Computed values

formula  system  theory  remark  charge-state transition level (1-/2-) referenced to the VBM [eV]  charge-state transition level (1-/2-) under the CBM [eV]
corundum (alumina)  F–H defect pair (F_O–Hᵢ), net spin 1 μB at charge -1 and 0 μB at charge -2, in a metastable form at charge -1  r²SCAN  one charge is never the lowest (negative U); it has rearranged away from the named sites; this method missed its lab check  6.45  0.70